Computed values

corundum-type In2O3 (R-3c) by r2SCAN -> conduction-band effective mass 0.19 m_0; vs expt.: In2O3 (Ia-3): electron mass 0.3 m_e (density-of-states)
LaBiAl2O6 (P4_2/mcm) by PBEsol -> conduction-band effective mass 0.46 m_0
half-Heusler ScPdSb by PBE (remark: doubtful: the gap is so narrow that the bands may be inverted) -> conduction-band effective mass 0.83 m_0
Ga5NP3As (Imm2) by AM05 -> conduction-band effective mass 0.08 m_0
GeSi4C5 (R3m), with the lattice vectors of SnSi4C5 by GFN1-xTB (tight binding) -> conduction-band effective mass 0.48 m_0
half-Heusler ScPtSb (F-43m) by PBE (remark: doubtful) -> conduction-band effective mass 0.15 m_0
Ga2AlBP4 (P3m1) by r2SCAN -> conduction-band effective mass 0.23 m_0
ScAl3O6 (Cm), +2.4% isotropic strain within the (100) plane by r2SCAN (remark: doubtful) -> conduction-band effective mass 1.45 m_0
LiBiSe2 (R-3m) by PBE -> conduction-band effective mass 0.18 m_0
HfWO5 (Amm2) by r2SCAN (remark: doubtful: the gap is so narrow that the bands may be inverted) -> conduction-band effective mass 0.31 m_0
InAl2GaSe6, sheet by GLLB-SC -> conduction-band effective mass 0.41 m_0
BaPbTi2O6 (Pmm2), [001]–[010] shear strain: +4.5% by PW91 (remark: doubtful) -> conduction-band effective mass 0.73 m_0
rutile (TiO2) by GFN1-xTB (tight binding) -> conduction-band effective mass 1.15 m_0; vs expt.: TiO2 (anatase, I41/amd): electron mass 1 m_e (smallest effective mass, slightly oxygen-deficient)
Cd4HgS5 (P3m1), -0.8% uniaxial strain along [0001] by PBEsol -> conduction-band effective mass 0.08 m_0
ZnAl2Se4 (I-4), -3% [001] uniaxial strain by r2SCAN -> conduction-band effective mass 0.23 m_0
Cd5ZnSSe5 (Cm), +2.4% axial strain along [010] at fixed cross-section by LAK -> conduction-band effective mass 0.13 m_0
NaLaSn2O6 (I-42m) by mBJ -> conduction-band effective mass 0.39 m_0
Li4TiO4 (Cmcm) by LDA (remark: doubtful: the k-points may have missed a band edge, or a crossing of bands) -> conduction-band effective mass 4.23 m_0
Sr2HfZrO6 (P4/mmm), on the lattice of Ba2HfZrO6 by PBEsol -> conduction-band effective mass 0.50 m_0
In2GaAlO6 (P-6m2) by MS2 -> conduction-band effective mass 0.22 m_0
Ge2Ga2O5 (P-3m1) by LDA -> conduction-band effective mass 0.97 m_0
tetragonal Mg2TiO4, -4.5% biaxial strain parallel to (001), zero out-of-plane strain by AM05 -> conduction-band effective mass 2.46 m_0
gamma-Si3N4 by r2SCAN -> conduction-band effective mass 0.38 m_0; vs expt.: Si3N4 (amorphous): electron mass 0.5 m_e (film, approximate value)
2H-WSe2 by GFN1-xTB (tight binding) -> conduction-band effective mass 0.56 m_0